Cd5S5SeZn [P2] (ε_[001] = +1.5%, uniaxial) was studied in PBEsol, where its electron band mass equals 0.11 m_e.

Within PBE, rhombohedral barium metatitanate [R3m] (ε_[1-100] = -1.2%, uniaxial) is found to have an energy difference ΔE with respect to the unstrained lattice of 0.612 meV/atom and an axial stress under uniaxial loading (tensile positive) of -1.327 GPa.

Ta2Nb2As4SbP3 [Cm] (-0.5% biaxial strain in the (010) plane) was studied in SevenNet-l3i5 (machine-learned potential), where its energy difference ΔE with respect to the unstrained lattice equals 0.662 meV/atom and its direction-averaged in-plane stress σ_ip (positive for tension) equals -1.178 GPa.

Within mBJ, GeO6Zr2 [C2] is found to have a theoretical lowest direct band-gap energy E_dir of 5.525 eV.

ordered In0.25Ga0.75Sb [P3m1] ((0001) plane strained biaxially by +1.5%) was studied in PBEsol, where its lattice constant a equals 4.448 angstrom, its c lattice constant equals 14.36 angstrom, its density equals 5.476 g/cm³, its average nearest-neighbour interatomic distance equals 2.683 angstrom, its shortest bond length from Ga to its first coordination sphere equals 2.657 angstrom and its d_max from Ga to its first coordination shell equals 2.699 angstrom.

Within LDA, Au2Ga3Ir2Si3 [Pm] is found to have a mean radius of the first coordination shell around the silicon site of 2.777 angstrom.

1T-titanium(IV) telluride [P-3m1] was studied in PBE+D3(BJ), where its density equals 6.677 g/cm³, its average nearest-neighbour interatomic distance equals 2.748 angstrom, its lattice constant a equals 3.694 angstrom, its c lattice constant equals 6.378 angstrom and its average Ti-site bond length (6 nearest neighbors) equals 2.748 angstrom. As measured, it has a density of 6.26 g/cm³ (CdI2 type, X-ray diffraction) and a = 3.782 Å (CdI2 type, X-ray diffraction).

Ag11CuSn4 [Pmm2] ((001) plane strained biaxially by -1.2%) was studied in revTPSS (remark: doubtful: the k-mesh, or the interpolation on it, may be too coarse), where its N(E) within ~0.4 eV of E_F equals 0.262 states/eV per atom.

Fe4CoPt2Ni [Cm] (-1.5% biaxial strain in the (001) plane) was studied in optB88-vdW, where its net spin moment equals 1.7 μB per atom.

O6Sn2TiZr [Pmm2] was studied in PBEsol (remark: without LO-TO splitting), where its maximum zone-center phonon frequency (no LO-TO splitting) equals 753 cm⁻¹.

Within r2SCAN, Ca3LiO6V [R-3c] is found to have a net spin moment of 0.0 μB per atom.

Within PBE, Ge2HfSi [Pm] (remark: without LO-TO splitting) is found to have a maximum zone-center phonon frequency (no LO-TO splitting) of 335 cm⁻¹.

Within SevenNet-l3i5 (machine-learned potential), Al3As2P [I-4m2] is found to have a formation enthalpy of -0.6 eV per atom.

Al4CuRh [Cmmm] was studied in revPBE, where its N(E) within ~0.2 eV of E_F equals 0.402 states/eV per atom.

A 2D sheet of ordered W0.5Mo0.5S2 (uniaxial ΔL/L_0 = -2% along the in-plane direction orthogonal to a shortest lattice vector) was studied in vdW-DF-cx, where its ionization potential equals 5.9 eV.

Within r2SCAN, BiPb2NbO6 [Pmm2] (remark: doubtful: it includes the strain energy of another functional's geometry) is found to have a formation enthalpy of -1.8 eV per atom.

Within rev-vdW-DF2, FeInNP [Pmm2] (+3% biaxial strain parallel to (001), zero out-of-plane strain) is found to have a N(E) within ~0.2 eV of E_F of 0.602 states/eV per atom and an average Fermi velocity of 3.336 10⁵ m/s.

GaO4ScSr [I4mm] was studied in PBE, where its electron band mass equals 1.08 m_e.

Within PBE, Hf2O8TiZr [Pm] ((010) plane strained biaxially by +1.5%) (remark: doubtful) is found to have a harmonic average of the effective mass of holes over crystal directions of 1.304 m_e.

Within PW91, famatinite-type AsCu3Se4 (ε_[100] = +3%, uniaxial) is found to have a theoretical electronic band gap of 0.0 eV. As measured, unstrained AsCu3Se4 (I-42m) has a band gap of 0.88 eV (298 K).

Within LDA, MoSi4TaTi2 [Pmm2] (+1.5% biaxial strain parallel to (001), zero out-of-plane strain) is found to have a N(E) within ~0.2 eV of E_F of 0.496 states/eV per atom.

Within CHGNet 0.3.0 (machine-learned potential), hcp gold [P63/mmc] is found to have a stiffness matrix element C44 of 5.02 GPa, a Poisson's ratio (Voigt–Reuss–Hill average) of 0.469, a longitudinal acoustic velocity (polycrystalline average) of 2.571 km/s, a speed of sound (shear waves, polycrystal) of 0.622 km/s and a Debye temperature from elastic constants of 80.48 K. In the lab, Au (Fm-3m) shows a transverse speed of sound of 1200 m/s (293 K, hard-drawn) and a Debye temperature of 164 K (calorimetric, low temperature). In the lab, Au (phase not stated) shows a Poisson's ratio of 0.42 (rolled, annealed) and a longitudinal speed of sound of 3.24 km/s (plate (bulk) velocity).

Within PBEsol, Al3BGa5N12Sc3 [P31m] is found to have a lowest zone-centre optic mode frequency (negative when imaginary) of 87.40 cm⁻¹.

Within r2SCAN, MnFe2Co [Imm2] is found to have a N(E) within ~0.2 eV of E_F of 0.698 states/eV per atom, an average Fermi velocity of 3.357 10⁵ m/s, a degree of spin polarisation around E_F of -40.55 % and a maximum site-projected spin moment of 3.107 μ_B.